Ba4In2Te2S5 [P4/mbm] was studied in r2SCAN+rVV10, where its calculated band gap equals 2.39 eV. A La-on-Ti antisite defect in monoclinic lanthanum dititanate (site 2a at 0.47 0.09 0.38) was studied in r2SCAN with HSE06 band edges (remark: further charges may be stable), where its zero phonon line (electron capture at charge 0) equals 3.16 eV, its relaxation energy (electron capture at charge 0) equals 1.48 eV, its mean phonon energy (electron capture at charge 0) equals 64 meV, its lower bound on the Huang Rhys factor (electron capture at charge 0) equals 23.1, its classical barrier to nonradiative capture (electron capture at charge 0) equals 0.47 eV and its emission peak if radiative (electron capture at charge 0) equals 1.68 eV. Within r2SCAN+U, the (100) Ba2VO4 surface [I4/mmm] (terminated by Ba2VO4 over Ba2VO4) is found to have an outer atoms move out from slab middle (Ba) of -0.17 Å, an outer atoms move out from slab middle (O) of -0.14 Å and an outer atoms move out from slab middle (V) of -0.24 Å. the (100) KGaCr2O8 surface [C2/m] (terminated by O over O and Cr, from the bulk band edges) was studied in HSE, where its electron affinity equals 5.78 eV. The O vacancy in spinel zinc gallate [Fd-3m] was studied in r2SCAN with HSE06 band edges (remark: further charges may be stable), where its zero phonon line (hole capture at charge 0) equals 3.01 eV, its relaxation energy (hole capture at charge 0) equals 1.16 eV, its mean phonon energy (hole capture at charge 0) equals 43 meV, its lower bound on the Huang Rhys factor (hole capture at charge 0) equals 27.1, its classical barrier to nonradiative capture (hole capture at charge 0) equals 0.73 eV and its emission peak if radiative (hole capture at charge 0) equals 1.84 eV. Interstitial Mo in Pr2MoB2O9 [P-1] was studied in r2SCAN with HSE06 band edges (remark: further charges may be stable), where its zero phonon line (electron capture at charge +3) equals 2.56 eV, its relaxation energy (electron capture at charge +3) equals 0.57 eV, its mean phonon energy (electron capture at charge +3) equals 84 meV, its classical barrier to nonradiative capture (electron capture at charge +3) equals 1.71 eV, its emission peak if radiative (electron capture at charge +3) equals 1.98 eV and its emission width at 300 K (electron capture at charge +3) equals 0.54 eV. The (001) surface of CuSiF6·4H2O [P21/c] (ending in FH2 over FO) was studied in r2SCAN+rVV10, where its outer atoms move out from slab middle (F) equals -0.21 Å. Within r²SCAN, the (10-11) La2PtAl6Si4 surface [R-3m] (terminated by La over Al) is found to have a surface energy of 1.23 J/m2. the (110) cobalt antimony sulfide surface [P213] (terminated by 2 Sb over CoSbS and, on the other side, terminated by CoSbS over Co) was studied in r²SCAN, where its mean surface energy equals 1.19 J/m² and its mean tensile surface stress averaged over directions equals 1.0 N/m. Within HSE, the (001) surface of chalcopyrite BeSiAs2 [I-42d] (ending in half a plane of As over BeSi, from the bulk band edges) is found to have an electron affinity of 4.17 eV. Substitutional Al on the Mg site in Mg3ZnO4 [Cmmm] (site 2a at 0 0 0) was studied in HSE, where its transition level above valence band (+1/0) equals 5.26 eV and its transition level below conduction band (+1/0) equals 0.03 eV. Nb3TeCl7 [P-3m1] was studied in r2SCAN+rVV10, where its energy above hull equals 0.0 meV/atom, its cohesive energy equals 4.46 eV/atom, its density equals 4.18 g/cm³ and its formation energy with spin-orbit coupling equals -1.545 eV/atom. Within r²SCAN, the (110) surface of Zn8TeSe7 [F-43m] (ending in Zn4Se4 over Zn4TeSe3, from the bulk band edges) is found to have an electron affinity of 4.14 eV. Within r2SCAN+rVV10, Ga3AlSb4 [P-43m] is found to have a nearest neighbours (Ga–Sb) of 2.65 Å and a nearest neighbours (Al–Sb) of 2.66 Å. the (100) TlFe2S3 surface [P21/m] (terminated by S over Tl, from the bulk band edges) was studied in HSE, where its ionization potential equals 5.92 eV. Substitutional F on the O site in Ba4Nb2TeO12 [R3m] (site 9b at 0.17 0.83 0.5, in the growth that favours it most) was studied in r2SCAN with HSE06 band edges (remark: further charges may be stable), where its formation energy with Fermi level at valence band top (charge +1) equals -1.74 eV.